Computed values

HSE gives ZnTe (P6422) a computed band gap of 1.34 eV. Measurements on ZnTe (zincblende, F-43m) find a band gap of 2.28 eV (300 K).

GGA-PBE predicts that the (0 1 0) ordered WGe0.5Si1.5 surface (Cmmm) (slab thickness = 7.9 Å) has an average DOS within approximately ±0.2 eV of the Fermi level of 0.555 states/eV per atom.

LDA gives La2Si3O9 (P63/m) a lattice constant a of 6.658 Å and a c-axis length of 10.04 Å.

PET-OMat-S (machine-learned potential) gives MnCoS2 (P-3m1) a compression modulus of 57 GPa.

PET-OMat-S+D3(BJ) (machine-learned potential) predicts that neutral interstitial Si in PbSi4C5 (I-4) (vs. pure elements, 30 atoms/cell) has a defect formation energy of 7.20 eV.

rev-vdW-DF2 gives Li replacing Ge (next to 3 S) in ordered GeS0.5Se0.5 (Pmn21) (Li doping level: 6.25%) a lattice constant a of 3.753 Å, a cell length b of 10.72 Å, a c-axis length of 4.391 Å, an average distance from the dopant site to its 3 nearest neighbors of 2.425 Å and a relative variation of the volume per atom of -0.580 %.

PET-OMAD-S (machine-learned potential) predicts that a neutral C monovacancy (next to 2 Hf, 1 Nb and 3 Ti) in Hf2NbTi3C6 (C2/m) (vs. pure elements, 24 atoms/cell) has a defect formation energy of 1.17 eV.

GGA-PBEsol predicts that the (1 1 0) MnFePtCo surface (P4mm) (slab thickness = 8.0 Å) has a work function Φ of 4.90 eV.

GGA-PBE gives the (11-20) ordered Sn0.25Ge0.75 surface (R3m) (6.4 Å film with H-terminated surfaces) an E_vac − E_CBM of 3.75 eV.

GGA-PBEsol gives the (10-10) surface of ZrTiN2 (R-3m) (5.4 Å film) (remark: doubtful: it includes the strain energy of another functional's geometry) a specific surface energy of 2.99 J m-2.

WC predicts that a (111)-oriented slab of NiSi2 (~12 Å thick, outermost Si replaced by Ti) has a computed band gap of 0.00 eV.

PET-OMAD-S (machine-learned potential) predicts that GaAlSeS2 (Cm) has a shear modulus (VRH average) of 31.40 GPa, a Young's modulus (Voigt–Reuss–Hill average) of 81.58 GPa, an ω_max(Γ) of the simulation cell of 437.4 cm-1, an E_mix (ref. GaAlS3 and GaAlSe3, both Cm) of -0.372 meV per atom, a Poisson's ratio νH in the Hill approximation of 0.299 and a polycrystalline longitudinal elastic wave velocity vl of 5.211 km/s.

LDA gives a (100)-oriented slab of VO2 (film thickness ~11 Å) a net spin moment of 0.31 Bohr magnetons per atom.

PET-OMAD-S+D3(BJ) (machine-learned potential) gives a sheet of TlGaGe2Te2 (R3m) (1 layer) an energy of cleavage of 0.58 J m-2.

PET-OMAD-S (machine-learned potential) gives rock-salt TaC (Fm-3m) a compression modulus of 307 GPa. When TaC (Fm-3m) is measured, the bulk modulus is 283 GPa (rock salt, single crystal, from measured single-crystal elastic constants).

GGA-PBE gives a 2D form of Hf4PtS8Te2 an average nearest-neighbor distance ⟨dNN⟩ of 2.549 Å, a z_max − z_min of the atomic positions of 3.962 Å, a lattice constant a of 3.644 Å, a cell length b of 31.40 Å and a mean bond length at the Te site for 3-fold coordination of 2.915 Å.

r2SCAN+rVV10 predicts that the (11-20) surface of PtNiAl3 (P3m1) (8.3 Å film) has an average DOS within approximately ±0.2 eV of the Fermi level of 0.313 states/eV per atom.

GGA-PBE gives the (11-20) surface of InGaPSb (R3m) (6.4 Å film) an E_vac − E_CBM of 4.65 eV.

LDA gives Sb replacing Ge in ordered Ge0.25Si0.75 (Amm2) ((11-20)-oriented, in-plane biaxial strain of +0.75%, 1 of 8 sites doped) (remark: doubtful: it includes the strain energy of another functional's geometry) a ΔE_sub of 0.87 eV.

GGA-PBEsol predicts that a neutral Li interstitial in Si2CGe (P-4m2) (32-atom cell) has a largest host-atom relaxation distance of 0.085 Å.

rev-vdW-DF2 predicts that FePS3 (C2/m) has an average layer-to-layer distance of 6.276 Å.

optB88-vdW predicts that a 2D form of ordered In0.5Ga0.5S (P63mc) (2 layers thick) has an electron band mass of 0.20 m₀.

GGA-PBEsol predicts that S replacing N in Zr4C3N (R-3m) (1/4 substitution) has a lattice constant a of 3.318 Å, a c-axis length of 32.44 Å, an average distance from the dopant site to its 6 nearest neighbors of 2.485 Å and a relative variation of the volume per atom of 2.745 %.

GGA-PBEsol predicts that a neutral Li monovacancy in LiSr4Mg (I422) (24 atoms per supercell) has an average outward displacement of the defect's nearest neighbors of 0.008 Å and a largest host-atom relaxation distance of 0.205 Å.